DFT results

According to LDA+U, a freestanding sheet of InCr3O4Cl4 in Pmm2, orthorhombic (1L) has a net spin moment of 0.75 μB per atom.

According to DFT (LDA), Cr2Se2Te in R3m, rhombohedral has a net spin moment of 1.20 μB per atom.

According to DFT-PBEsol, the (110) surface of FeNiB in Fmmm (3.6 Å film) has a net spin moment of 0.77 μB per atom.

According to PBE+U, a sheet of MnOF in Pnma (2 layers) has a net spin moment of 1.33 μB per atom.

According to DFT-PBEsol, Co3Cu2AgSn2 in Pmm2, orthorhombic has a net spin moment of 0.38 μB per atom.

According to DFT-PBEsol, the (100) surface of Fe3Ni2 in C2/m (11.3 Å film) has a net spin moment of 1.79 μB per atom.

According to DFT-r2SCAN, a (111)-oriented film of GdPt3 (thickness ≈ 9 Å) has a net spin moment of 1.79 μB per atom.

At the vdW-DF-C09 level, a (100)-oriented film of PdNi (roughly 13 Å in thickness, a {111} face of the cubic parent, outermost palladium substituted with platinum) shows a net spin moment of 0.54 μB per atom.

According to DFT-r2SCAN, Sr3CdIrO6 in R-3c, rhombohedral has a net spin moment of 0.09 μB per atom.

According to PBE+D3(BJ), Hf2VS6 in C2/m, monoclinic has a net spin moment of 0.11 μB per atom.

At the PBE+D3(BJ) level, a freestanding sheet of CuScAsCl in R3m, rhombohedral (2-layer stack) shows a net spin moment of 0.15 μB per atom.

At the DFT-PBEsol level, the (001) facet of MnS2 in Fd-3m, cubic (thickness t = 9.3 Å) shows a net spin moment of 0.89 μB per atom.

At the DFT-PBEsol level, the (001) surface of marcasite FeTe2 in Pnnm (9.6 Å film) shows a net spin moment of 0.26 μB per atom.

At the DFT-PBE level, the (100) facet of güggenite (MgCu2O3) (thickness t = 8.1 Å) shows a net spin moment of 0.00 μB per atom.

At the DFT (LDA) level, the (110) facet of Fe3Sn in Fm-3m, cubic (thickness t = 8.4 Å) shows a net spin moment of 1.74 μB per atom.

According to DFT-PBEsol, the (001) surface of MnAs in Pnma (8.9 Å film) has a net spin moment of 1.02 μB per atom.